Q: What does r²SCAN + T-matrix and Boltzmann transport give for As on Al's site in alpha-Al2O3 in R-3c (charge +2, no free-carrier scattering, 1e20 defects/cm³, averaged over directions) (remark: this method missed its lab check on dopants that give free carriers; the defect's scattering is probably a little low)?
A: The phonon thermal conductivity degradation (T = 300 K) is 17 % and the increase in thermal resistivity at room temperature is 5.3 m K/kW.

Q: What does HSE06 (partly with r²SCAN force constants) + T-matrix and Boltzmann transport give for interstitial P in diamond-cubic Ge in Fd-3m (charge +1, no free-carrier scattering, 1e20 defects/cm³) (remark: the same calculation in r2SCAN missed its lab check on dopants that give free carriers; from a small supercell, whose images affect the defect strongly)?
A: The phonon thermal conductivity degradation (T = 300 K) is 65 % and the increase in thermal resistivity at room temperature is 28 m K/kW.